Within DFT (r2SCAN), Cu2SSe3SnZn [Cm, no. 8] is found to have an rms vibrational amplitude of S in the a direction at 298 K of 0.096 angstrom, a √⟨u_b²⟩ of S at 298 K of 0.104 angstrom and a u_rms,∥c(S, 298 K) of 0.098 angstrom.
BaSnTeO6 [P312] was studied in DFT (r2SCAN), where its u_rms,∥c(Ba, 298 K) equals 0.079 angstrom, its square root of the mean-square displacement (MSD) of Ba along an axis normal to c at 298 K equals 0.101 angstrom, its u_rms,∥c(Sn, 298 K) equals 0.087 angstrom, its square root of the mean-square displacement (MSD) of Sn along an axis normal to c at 298 K equals 0.065 angstrom, its u_rms,∥c(Te, 298 K) equals 0.080 angstrom and its square root of the mean-square displacement (MSD) of Te along an axis normal to c at 298 K equals 0.062 angstrom.
Within r²SCAN+rVV10, BaAg2SiSe3S [P1] is found to have an rms vibrational amplitude of S in the a direction at 298 K of 0.098 angstrom, a √⟨u_b²⟩ of S at 298 K of 0.126 angstrom and a u_rms,∥c(S, 298 K) of 0.116 angstrom.
Within r²SCAN+rVV10, As2F12Pd [P-1, no. 2] is found to have an rms vibrational amplitude of Pd in the a direction at 298 K of 0.099 angstrom, a √⟨u_b²⟩ of Pd at 298 K of 0.125 angstrom, a u_rms,∥c(Pd, 298 K) of 0.109 angstrom, an rms vibrational amplitude of As in the a direction at 298 K of 0.110 angstrom, a √⟨u_b²⟩ of As at 298 K of 0.132 angstrom and a u_rms,∥c(As, 298 K) of 0.115 angstrom.
Al2Se2Te2Zn [C2, no. 5] was studied in r²SCAN+rVV10, where its rms vibrational amplitude of Zn in the a direction at 298 K equals 0.121 angstrom, its √⟨u_b²⟩ of Zn at 298 K equals 0.123 angstrom, its u_rms,∥c(Zn, 298 K) equals 0.120 angstrom, its rms vibrational amplitude of Al in the a direction at 298 K equals 0.102 angstrom, its √⟨u_b²⟩ of Al at 298 K equals 0.103 angstrom and its u_rms,∥c(Al, 298 K) equals 0.105 angstrom.
BaLaNbO6Zn [P1, no. 1] was studied in DFT (r2SCAN), where its rms vibrational amplitude of O in the a direction at 298 K equals 0.093 angstrom, its √⟨u_b²⟩ of O at 298 K equals 0.095 angstrom and its u_rms,∥c(O, 298 K) equals 0.094 angstrom.
HLiO3PTl [C2, no. 5] was studied in r²SCAN+rVV10, where its rms vibrational amplitude of O in the a direction at 298 K equals 0.158 angstrom, its √⟨u_b²⟩ of O at 298 K equals 0.131 angstrom and its u_rms,∥c(O, 298 K) equals 0.134 angstrom.
BS3Sm [Pna21, no. 33] was studied in DFT (r2SCAN), where its rms vibrational amplitude of S in the a direction at 298 K equals 0.109 angstrom, its √⟨u_b²⟩ of S at 298 K equals 0.114 angstrom and its u_rms,∥c(S, 298 K) equals 0.095 angstrom.
Within r²SCAN+rVV10, Cu2HgSnTe2S2 [Fmm2] is found to have an rms vibrational amplitude of Sn in the a direction at 298 K of 0.110 angstrom, a √⟨u_b²⟩ of Sn at 298 K of 0.119 angstrom, a u_rms,∥c(Sn, 298 K) of 0.105 angstrom, an rms vibrational amplitude of Te in the a direction at 298 K of 0.116 angstrom, a √⟨u_b²⟩ of Te at 298 K of 0.132 angstrom and a u_rms,∥c(Te, 298 K) of 0.111 angstrom.
Within r²SCAN+rVV10, Zn2P2S6 (zinc phosphorus trisulfide) [C2/m, no. 12] is found to have an rms vibrational amplitude of Zn in the a direction at 298 K of 0.119 angstrom, a √⟨u_b²⟩ of Zn at 298 K of 0.118 angstrom, a u_rms,∥c(Zn, 298 K) of 0.164 angstrom, an rms vibrational amplitude of P in the a direction at 298 K of 0.080 angstrom, a √⟨u_b²⟩ of P at 298 K of 0.080 angstrom and a u_rms,∥c(P, 298 K) of 0.108 angstrom.
Within r²SCAN+rVV10, InPSeS3 [P1] is found to have an rms vibrational amplitude of In in the a direction at 298 K of 0.113 angstrom, a √⟨u_b²⟩ of In at 298 K of 0.114 angstrom, a u_rms,∥c(In, 298 K) of 0.121 angstrom, an rms vibrational amplitude of P in the a direction at 298 K of 0.102 angstrom, a √⟨u_b²⟩ of P at 298 K of 0.105 angstrom and a u_rms,∥c(P, 298 K) of 0.102 angstrom.
Within r²SCAN+U, the nickel zirconium tin oxide Ni2ZrSnO6 [R3, no. 146] is found to have a u_rms,∥c(Ni, 298 K) of 0.068 angstrom, a square root of the mean-square displacement (MSD) of Ni along an axis normal to c at 298 K of 0.065 angstrom, a u_rms,∥c(Zr, 298 K) of 0.059 angstrom, a square root of the mean-square displacement (MSD) of Zr along an axis normal to c at 298 K of 0.060 angstrom, a u_rms,∥c(Sn, 298 K) of 0.057 angstrom and a square root of the mean-square displacement (MSD) of Sn along an axis normal to c at 298 K of 0.055 angstrom.
GaInSSe3Zn [P1, no. 1] was studied in r²SCAN+rVV10, where its rms vibrational amplitude of Ga in the a direction at 298 K equals 0.113 angstrom, its √⟨u_b²⟩ of Ga at 298 K equals 0.112 angstrom, its u_rms,∥c(Ga, 298 K) equals 0.102 angstrom, its rms vibrational amplitude of Se in the a direction at 298 K equals 0.106 angstrom, its √⟨u_b²⟩ of Se at 298 K equals 0.105 angstrom and its u_rms,∥c(Se, 298 K) equals 0.105 angstrom.
Within r²SCAN+rVV10, NiIn2Se4 [P1] is found to have an rms vibrational amplitude of Se in the a direction at 298 K of 0.119 angstrom, a √⟨u_b²⟩ of Se at 298 K of 0.115 angstrom and a u_rms,∥c(Se, 298 K) of 0.116 angstrom.
F3OW [P212121, no. 19] was studied in r²SCAN+U, where its rms vibrational amplitude of F in the a direction at 298 K equals 0.122 angstrom, its √⟨u_b²⟩ of F at 298 K equals 0.120 angstrom and its u_rms,∥c(F, 298 K) equals 0.118 angstrom.
Within DFT (r2SCAN), SrAg2SiS4 [I222] is found to have an rms vibrational amplitude of Ag in the a direction at 298 K of 0.123 angstrom, a √⟨u_b²⟩ of Ag at 298 K of 0.150 angstrom, a u_rms,∥c(Ag, 298 K) of 0.203 angstrom, an rms vibrational amplitude of Sr in the a direction at 298 K of 0.144 angstrom, a √⟨u_b²⟩ of Sr at 298 K of 0.133 angstrom and a u_rms,∥c(Sr, 298 K) of 0.106 angstrom.
Within r²SCAN+rVV10, In2MnSSe3 [P1, no. 1] is found to have an rms vibrational amplitude of Se in the a direction at 298 K of 0.119 angstrom, a √⟨u_b²⟩ of Se at 298 K of 0.121 angstrom, a u_rms,∥c(Se, 298 K) of 0.120 angstrom, an rms vibrational amplitude of S in the a direction at 298 K of 0.125 angstrom, a √⟨u_b²⟩ of S at 298 K of 0.119 angstrom and a u_rms,∥c(S, 298 K) of 0.119 angstrom.
the copper nickel iridium oxide CuNi2IrO6 [R3, no. 146] was studied in r²SCAN+U, where its u_rms,∥c(O, 298 K) equals 0.076 angstrom and its square root of the mean-square displacement (MSD) of O along an axis normal to c at 298 K equals 0.071 angstrom.
Within r²SCAN+rVV10, the copper mercury indium telluride CuHgInTe3 [Cm, no. 8] is found to have an rms vibrational amplitude of In in the a direction at 298 K of 0.132 angstrom, a √⟨u_b²⟩ of In at 298 K of 0.134 angstrom, a u_rms,∥c(In, 298 K) of 0.134 angstrom, an rms vibrational amplitude of Te in the a direction at 298 K of 0.123 angstrom, a √⟨u_b²⟩ of Te at 298 K of 0.129 angstrom and a u_rms,∥c(Te, 298 K) of 0.127 angstrom.
Within DFT (r2SCAN), Cu2GeS2Te2Zn [C2, no. 5] is found to have an rms vibrational amplitude of S in the a direction at 298 K of 0.094 angstrom, a √⟨u_b²⟩ of S at 298 K of 0.096 angstrom and a u_rms,∥c(S, 298 K) of 0.096 angstrom.
AuO4Sb [Cc, no. 9] was studied in DFT (r2SCAN), where its rms vibrational amplitude of O in the a direction at 298 K equals 0.071 angstrom, its √⟨u_b²⟩ of O at 298 K equals 0.097 angstrom and its u_rms,∥c(O, 298 K) equals 0.085 angstrom.
As3O9Sc [Cc, no. 9] was studied in DFT (r2SCAN), where its rms vibrational amplitude of Sc in the a direction at 298 K equals 0.083 angstrom, its √⟨u_b²⟩ of Sc at 298 K equals 0.089 angstrom, its u_rms,∥c(Sc, 298 K) equals 0.084 angstrom, its rms vibrational amplitude of As in the a direction at 298 K equals 0.084 angstrom, its √⟨u_b²⟩ of As at 298 K equals 0.085 angstrom and its u_rms,∥c(As, 298 K) equals 0.086 angstrom.
Within r²SCAN+rVV10, CaBr2·6H2O [P321, no. 150] is found to have a u_rms,∥c(Br, 298 K) of 0.147 angstrom and a square root of the mean-square displacement (MSD) of Br along an axis normal to c at 298 K of 0.142 angstrom.
Within DFT (r2SCAN), AlCu2InS2Se2 [C2, no. 5] is found to have an rms vibrational amplitude of Cu in the a direction at 298 K of 0.135 angstrom, a √⟨u_b²⟩ of Cu at 298 K of 0.129 angstrom, a u_rms,∥c(Cu, 298 K) of 0.130 angstrom, an rms vibrational amplitude of In in the a direction at 298 K of 0.104 angstrom, a √⟨u_b²⟩ of In at 298 K of 0.103 angstrom and a u_rms,∥c(In, 298 K) of 0.105 angstrom.
Within r²SCAN+rVV10, CH3CsN2O [P212121, no. 19] is found to have an rms vibrational amplitude of H in the a direction at 298 K of 0.183 angstrom, a √⟨u_b²⟩ of H at 298 K of 0.207 angstrom and a u_rms,∥c(H, 298 K) of 0.186 angstrom.
NiCo(TeO3)2 [C2] was studied in r²SCAN+U, where its rms vibrational amplitude of Ni in the a direction at 298 K equals 0.080 angstrom, its √⟨u_b²⟩ of Ni at 298 K equals 0.099 angstrom, its u_rms,∥c(Ni, 298 K) equals 0.088 angstrom, its rms vibrational amplitude of Co in the a direction at 298 K equals 0.098 angstrom, its √⟨u_b²⟩ of Co at 298 K equals 0.115 angstrom and its u_rms,∥c(Co, 298 K) equals 0.100 angstrom.
Within r²SCAN+rVV10, Ag2CdGeSe2Te2 [Fmm2, no. 42] is found to have an rms vibrational amplitude of Ag in the a direction at 298 K of 0.238 angstrom, a √⟨u_b²⟩ of Ag at 298 K of 0.203 angstrom, a u_rms,∥c(Ag, 298 K) of 0.216 angstrom, an rms vibrational amplitude of Cd in the a direction at 298 K of 0.167 angstrom, a √⟨u_b²⟩ of Cd at 298 K of 0.158 angstrom and a u_rms,∥c(Cd, 298 K) of 0.182 angstrom.
Zn(OH)2 (zinc hydroxide) [P212121, no. 19] was studied in DFT (r2SCAN), where its rms vibrational amplitude of Zn in the a direction at 298 K equals 0.112 angstrom, its √⟨u_b²⟩ of Zn at 298 K equals 0.112 angstrom, its u_rms,∥c(Zn, 298 K) equals 0.108 angstrom, its rms vibrational amplitude of O in the a direction at 298 K equals 0.117 angstrom, its √⟨u_b²⟩ of O at 298 K equals 0.118 angstrom and its u_rms,∥c(O, 298 K) equals 0.115 angstrom.
LaO6RhSb [P312, no. 149] was studied in DFT (r2SCAN), where its u_rms,∥c(La, 298 K) equals 0.067 angstrom, its square root of the mean-square displacement (MSD) of La along an axis normal to c at 298 K equals 0.085 angstrom, its u_rms,∥c(Rh, 298 K) equals 0.070 angstrom, its square root of the mean-square displacement (MSD) of Rh along an axis normal to c at 298 K equals 0.057 angstrom, its u_rms,∥c(Sb, 298 K) equals 0.071 angstrom and its square root of the mean-square displacement (MSD) of Sb along an axis normal to c at 298 K equals 0.059 angstrom.
BaCoTeO6 [C2] was studied in r²SCAN+U, where its rms vibrational amplitude of Te in the a direction at 298 K equals 0.061 angstrom, its √⟨u_b²⟩ of Te at 298 K equals 0.061 angstrom, its u_rms,∥c(Te, 298 K) equals 0.075 angstrom, its rms vibrational amplitude of O in the a direction at 298 K equals 0.088 angstrom, its √⟨u_b²⟩ of O at 298 K equals 0.089 angstrom and its u_rms,∥c(O, 298 K) equals 0.094 angstrom.
Within DFT (r2SCAN), TeO2 [Ima2] is found to have an rms vibrational amplitude of Te in the a direction at 298 K of 0.105 angstrom, a √⟨u_b²⟩ of Te at 298 K of 0.093 angstrom, a u_rms,∥c(Te, 298 K) of 0.111 angstrom, an rms vibrational amplitude of O in the a direction at 298 K of 0.145 angstrom, a √⟨u_b²⟩ of O at 298 K of 0.154 angstrom and a u_rms,∥c(O, 298 K) of 0.147 angstrom.
Within DFT (r2SCAN), AgBHg2S4 [Pmn21, no. 31] is found to have an rms vibrational amplitude of B in the a direction at 298 K of 0.102 angstrom, a √⟨u_b²⟩ of B at 298 K of 0.097 angstrom, a u_rms,∥c(B, 298 K) of 0.097 angstrom, an rms vibrational amplitude of S in the a direction at 298 K of 0.119 angstrom, a √⟨u_b²⟩ of S at 298 K of 0.128 angstrom and a u_rms,∥c(S, 298 K) of 0.110 angstrom.